Calculated properties

According to ωB97M-V//ωB97X-D3(BJ), the gas-phase dissociation YCl2(NEt2)⁻ (rearranged) → YCl(NEt2) + Cl⁻ (remark: not checked against measurements) has a dissociation energy (T = 0 K) of 2.77 eV.

According to ωB97M-V//ωB97X-D3(BJ), the gas-phase dissociation TeMe(NiPr2)⁻ (in loosely held pieces) → Te(NiPr2)⁻ + CH3 (remark: not checked against measurements) has a dissociation energy (T = 0 K) of 0.93 eV.

At the ωB97M-V//ωB97X-D3(BJ) level, the gas-phase dissociation VCpF⁻ → VCp + F⁻ (remark: not checked against measurements; a ground state's spin is unsure; the ion is at best metastable; a dipole-bound anion wouldn't show in this basis) shows a dissociation energy (T = 0 K) of 3.24 eV.

According to ωB97M-V//ωB97X-D3(BJ), the gas-phase dissociation TiEt4⁺ (rearranged) → TiEt3⁺ (rearranged) + C2H5 (remark: not checked against measurements) has a dissociation energy (T = 0 K) of 0.51 eV.

According to ωB97M-V//ωB97X-D3(BJ), the gas-phase dissociation CoCp(CO)(CNMe)⁺ → Co(CO)(CNMe) + Cp⁺ (CNMe: methyl isocyanide) (remark: not checked against measurements; the double hybrid and the other functionals disagree) has a dissociation energy (T = 0 K) of 5.57 eV.

At the ωB97M-V//ωB97X-D3(BJ) level, the gas-phase dissociation AsCl2(hmds)⁻ → AsCl(hmds)⁻ + Cl (hmds: bis(trimethylsilyl)amido) (remark: not checked against measurements) shows a dissociation energy (T = 0 K) of 3.28 eV.

At the ωB97M-V//ωB97X-D3(BJ) level, the gas-phase dissociation LaEt2(OH)⁻ → LaEt2 + OH⁻ (remark: not checked against measurements) shows a dissociation energy (T = 0 K) of 3.97 eV.

According to ωB97M-V//ωB97X-D3(BJ), the gas-phase dissociation Hf(vinyl)(NMe2)3⁻ → Hf(NMe2)3 + C2H3⁻ (remark: not checked against measurements; the ion is at best metastable) has a dissociation energy (T = 0 K) of 2.87 eV.

At the ωB97M-V//ωB97X-D3(BJ) level, the gas-phase dissociation SeMe(tBu)⁻ (in loosely held pieces) → SeMe⁻ + tBu (remark: not checked against measurements; the ion is at best metastable) shows a dissociation energy (T = 0 K) of 0.28 eV.

According to ωB97M-V//ωB97X-D3(BJ), the gas-phase dissociation IrCp(CO)(NCMe)⁺ (rearranged) → IrCp(NCMe) + CO⁺ (NCMe: acetonitrile) (remark: not checked against measurements) has a dissociation energy (T = 0 K) of 9.68 eV.

At the ωB97M-V//ωB97X-D3(BJ) level, the gas-phase dissociation Co(CO)(NO)(NMe3)⁺ → Co(CO)(NMe3) + NO⁺ (remark: not checked against measurements; spin-contaminated) shows a dissociation energy (T = 0 K) of 4.65 eV.

At the ωB97M-V//ωB97X-D3(BJ) level, the gas-phase dissociation MgCp(CF3)⁺ → Mg(CF3) + Cp⁺ (remark: not checked against measurements) shows a dissociation energy (T = 0 K) of 3.07 eV.